Compound, Symmetry, System, Method, Remark, Result
ruthenium, "P63/mmc, hexagonal", "interstitial N paired with Si substituting for Ru, 96-site cell, 1.70 Å separation, no common host neighbours, N with 4 Ru neighbours", r2SCAN, "not checked against measurements; the interaction reaches far, so further shells and periodic images may matter", Eb (positive if bound) 0.453 eV
molybdenum, "Im-3m, cubic", "interstitial-interstitial C–O complex, 108 atoms in the defect-free supercell", RPBE on rescaled r2SCAN geometries, "not checked against measurements; the interaction reaches far, so further shells and periodic images may matter", binding energy Eb in the most energetically favorable arrangement identified (positive values indicate attraction) 0.428 eV